ThWB₄ in Cmmm, orthorhombic
functional: r2SCAN
plasma frequency: 3.11 eV
rms Fermi velocity: 3.61 ×10⁵ m/s
resistivity times mean free path: 20.1 ×10⁻¹⁶ Ω m²
lowest plasma frequency: 2.31 eV
highest plasma frequency: 3.86 eV
resistivity times mean free path along best axis: 13.6 ×10⁻¹⁶ Ω m²